{"formula": "a shorted capacitor of polar (Pca21) Hf0.5Zr0.5O2 (111) between Ir(111) electrodes", "case": "6 cation planes thick, ordered alloy, fcc Ir strained to fit the film, abrupt single-domain model, polarization counted from cubic fluorite, with 1/2 O removed and 1/2 N added for each outermost cation at its top interface, polarized away from the top interface", "xc": "PBEsol on r²SCAN+rVV10 geometries", "remark": "the same calculation in HSE06 missed its lab check", "electron barrier Φe at the interface with negative bound polarization charge [eV]": 1.71, "electron barrier height for polarization directed toward the interface [eV]": 1.97, "depth of the valence-band maximum below the electrode Fermi level (P away from the interface) [eV]": 2.31, "depth of the valence-band maximum below the electrode Fermi level (P toward the interface) [eV]": 2.05}
{"formula": "SiO2 on silicon(001) strained 1.5% in biaxial tension", "case": "Si vacancy (charge 0; 2.1 Å into the Si from the interface; nearest its centre are Si at 0.8 Å, Si at 2.1 Å and O at 2.2 Å) in a stack", "xc": "PBEsol on HSE06 geometries", "remark": "atoms' shifts narrowly missed their lab check; one small model of the interface; atoms move off their sites", "initial-state contribution to the defect-induced Si 2p binding-energy shift of an atom 3.4 Å from the defect's center [eV]": 0.13, "initial-state contribution to the defect-induced Si 2p binding-energy shift of an atom 3.6 Å from the defect's center [eV]": -0.05, "change in Si 2p binding energy on introducing the defect (initial-state model, single atom, lower in value of 2 kinds of site 3.7 Å from the defect centre) [eV]": 0.02, "defect-induced Si 2p XPS binding energy shift in the initial-state approximation for the one atom of the higher-valued of 2 types located 3.7 Å from the center of the defect [eV]": 0.33, "change in Si 2p binding energy on introducing the defect (initial-state model, single atom, lower in value of 2 kinds of site 3.8 Å from the defect centre) [eV]": -0.06, "defect-induced Si 2p XPS binding energy shift in the initial-state approximation for the one atom of the higher-valued of 2 types located 3.8 Å from the center of the defect [eV]": 0.56}
{"formula": "SnSSe/HfSe2 heterobilayer (top/bottom) in AbC/AcB stacking, upper layer S-Sn-Se bottom to top", "case": "stacking sequence read from the bottom up, capital letters denote anions, lattice-matched by strain", "xc": "rev-vdW-DF2", "remark": "not checked against measurements; rough, as the gap is nearly or fully closed", "Δφ (electrostatic potential in vacuum, above minus below) [mV]": 302.6, "rigid-layer shear mode frequency [cm^-1]": 15.6, "layer-breathing mode (LBM) frequency for rigid layers [cm^-1]": 29.3}
{"formula": "oxidative addition of CH4 to Ir(hfac)(CO)2 in the gas phase, giving IrH(hfac)(CH3)(CO)2", "case": "hfac: hexafluoroacetylacetonate", "xc": "PW6B95-D3(BJ)//ωB97X-D3(BJ)", "remark": "the same calculation in ωB97M-V missed its lab check on activation energies", "activation enthalpy ΔH‡ at 298 K for the singlet pathway from isolated reactants [kJ/mol]": 159.3}